First-principles data

Si-rich a-SiN:H with 13 at.% H (Si$_{52}$N$_{56}$H$_{16}$ model), reaction Si-N + HBr → Si-Br + H-N of one molecule with one Si-N bond, reactant complex, 1.75 Å bond chosen as representative, attacked site SiH_1N_3, leaving N bound to 3 Si at 108° and 133° to the reacting bond by r²SCAN+rVV10 (remark: the glass is a bond-switching model) -> Bader charge of the attacked Si 3.00 e, Bader charge of the leaving N -2.30 e, Bader charge of the molecule's Br -0.10 e, Bader charge of the transferred H 0.10 e